Compound; Symmetry; System; Method; Remark; Result
3R-MoS2; R3m; bromine-for-sulfur substitution (Br_S), Wyckoff 3a site, 3-fold coordinated by Mo, mean neighbour distance 2.40 Å; HSE06; this method missed its lab check on levels; "zero phonon line (hole capture at charge 0) 0.87 eV; relaxation energy (hole capture at charge 0) 0.13 eV; mean phonon energy (hole capture at charge 0) 29 meV; lower bound on the Huang Rhys factor (hole capture at charge 0) 4.6; classical barrier to nonradiative capture (hole capture at charge 0) 0.99 eV; emission peak if radiative (hole capture at charge 0) 0.73 eV"
InAlP2; P-4m2; interstitial Au; HSE06; "a lower state may be missing; a charge may not be stable; this method missed its lab check on levels"; "zero phonon line (hole capture at charge 0) 1.65 eV; relaxation energy (hole capture at charge 0) 0.55 eV; mean phonon energy (hole capture at charge 0) 21 meV; classical barrier to nonradiative capture (hole capture at charge 0) 0.56 eV; emission peak if radiative (hole capture at charge 0) 1.10 eV; emission width at 300 K (hole capture at charge 0) 0.41 eV"
ferroelectric LiTaO3; R3c; Nb on Li's site; HSE06; -; "zero phonon line (hole capture at charge +3) 3.79 eV; relaxation energy (hole capture at charge +3) 1.23 eV; mean phonon energy (hole capture at charge +3) 74 meV; lower bound on the Huang Rhys factor (hole capture at charge +3) 16.8; classical barrier to nonradiative capture (hole capture at charge +3) 1.32 eV; emission peak if radiative (hole capture at charge +3) 2.55 eV"
ordered Ga0.25Al0.75P; P-43m; niobium-for-gallium substitution (Nb_Ga), ordered alloy; r²SCAN with HSE06 band edges; -; "zero phonon line (electron capture at charge +1) 1.32 eV; relaxation energy (electron capture at charge +1) 0.14 eV; mean phonon energy (electron capture at charge +1) 45 meV; lower bound on the Huang Rhys factor (electron capture at charge +1) 3.1; classical barrier to nonradiative capture (electron capture at charge +1) 2.45 eV; emission width at 300 K (electron capture at charge +1) 0.22 eV"
hafnon (HfSiO4); -; rhenium-for-hafnium substitution (Re_Hf); DD-RSH-CAM; -; "zero phonon line (electron capture at charge +1) 5.15 eV; relaxation energy (electron capture at charge +1) 1.94 eV; mean phonon energy (electron capture at charge +1) 71 meV; lower bound on the Huang Rhys factor (electron capture at charge +1) 27.2; classical barrier to nonradiative capture (electron capture at charge +1) 1.34 eV; emission peak if radiative (electron capture at charge +1) 3.22 eV"
ordered GeSe0.75S0.25; P-1; rhodium-for-germanium substitution (Rh_Ge), ordered alloy, host site 2i (neighbors: 1 × S, 2 × Se, ⟨d⟩ = 2.53 Å); DD-RSH-CAM; a lower state may be missing; "zero phonon line (hole capture at charge -1) 0.78 eV; relaxation energy (hole capture at charge -1) 0.28 eV; mean phonon energy (hole capture at charge -1) 18 meV; lower bound on the Huang Rhys factor (hole capture at charge -1) 15.7; classical barrier to nonradiative capture (hole capture at charge -1) 0.23 eV; emission peak if radiative (hole capture at charge -1) 0.50 eV"
YAl3N4; Cm; Rh on Al's site, an ordered alloy, on the 2a site with 4 N neighbours at a mean 1.95 Å; DD-RSH-CAM; -; "zero phonon line (hole capture at charge -1) 2.30 eV; relaxation energy (hole capture at charge -1) 0.79 eV; mean phonon energy (hole capture at charge -1) 62 meV; lower bound on the Huang Rhys factor (hole capture at charge -1) 12.6; classical barrier to nonradiative capture (hole capture at charge -1) 0.73 eV; emission peak if radiative (hole capture at charge -1) 1.52 eV"
gamma-InSe; R3m; interstitial Ni; r²SCAN+rVV10 with HSE06 band edges; a lower state may be missing; "zero phonon line (electron capture at charge +1) 0.81 eV; relaxation energy (electron capture at charge +1) 0.13 eV; emission width at 300 K (electron capture at charge +1) 0.19 eV"
ordered Mg0.75Cd0.25Te; P-43m; nickel-for-magnesium substitution (Ni_Mg), ordered alloy; r²SCAN+rVV10 with HSE06 band edges; this method missed its lab check on levels; "zero phonon line (hole capture at charge -1) 1.84 eV; relaxation energy (hole capture at charge -1) 0.20 eV; mean phonon energy (hole capture at charge -1) 22 meV; lower bound on the Huang Rhys factor (hole capture at charge -1) 9.1; classical barrier to nonradiative capture (hole capture at charge -1) 3.36 eV; emission width at 300 K (hole capture at charge -1) 0.25 eV"
MgZn7Se8; F-43m; Au on Zn's site, an ordered alloy, on the 4b site with 4 Se neighbours at a mean 2.47 Å; DD-RSH-CAM; "a charge may not be stable; this method missed its lab check on levels"; "zero phonon line (electron capture at charge 0) 2.09 eV; relaxation energy (electron capture at charge 0) 0.24 eV; mean phonon energy (electron capture at charge 0) 25 meV; lower bound on the Huang Rhys factor (electron capture at charge 0) 9.7; classical barrier to nonradiative capture (electron capture at charge 0) 3.60 eV; emission peak if radiative (electron capture at charge 0) 1.85 eV"
ordered In0.25Al0.75As; P-43m; ruthenium-for-aluminum substitution (Ru_Al), ordered alloy; r²SCAN with HSE06 band edges; -; "zero phonon line (electron capture at charge +1) 1.32 eV; relaxation energy (electron capture at charge +1) 0.16 eV; mean phonon energy (electron capture at charge +1) 28 meV; lower bound on the Huang Rhys factor (electron capture at charge +1) 5.8; classical barrier to nonradiative capture (electron capture at charge +1) 2.04 eV; emission width at 300 K (electron capture at charge +1) 0.23 eV"
cubic ZnS; -; silver interstitial (Ag_i); r²SCAN with HSE06 band edges; a lower state may be missing; "zero phonon line (hole capture at charge -1) 3.06 eV; relaxation energy (hole capture at charge -1) 0.52 eV; mean phonon energy (hole capture at charge -1) 31 meV; lower bound on the Huang Rhys factor (hole capture at charge -1) 16.7; classical barrier to nonradiative capture (hole capture at charge -1) 3.06 eV; emission width at 300 K (hole capture at charge -1) 0.41 eV"
ordered Ga0.75Al0.25P; P-43m; titanium interstitial (Ti_i), ordered alloy; r²SCAN with HSE06 band edges; a lower state may be missing; "zero phonon line (electron capture at charge +2) 1.61 eV; relaxation energy (electron capture at charge +2) 0.11 eV; emission width at 300 K (electron capture at charge +2) 0.18 eV"
ordered Mg0.5Zn0.5Se; P-4m2; phosphorus interstitial (P_i), ordered alloy; r²SCAN+rVV10 with HSE06 band edges; a lower state may be missing; "zero phonon line (electron capture at charge +1) 1.54 eV; relaxation energy (electron capture at charge +1) 1.43 eV"
YAG (Y3Al5O12); Ia-3d; Pd on Al's site, on the 16a site with 6 O neighbours at a mean 1.92 Å; DD-RSH-CAM; -; "zero phonon line (electron capture at charge 0) 4.08 eV; relaxation energy (electron capture at charge 0) 1.59 eV; mean phonon energy (electron capture at charge 0) 80 meV; lower bound on the Huang Rhys factor (electron capture at charge 0) 19.9; classical barrier to nonradiative capture (electron capture at charge 0) 0.98 eV; emission peak if radiative (electron capture at charge 0) 2.50 eV"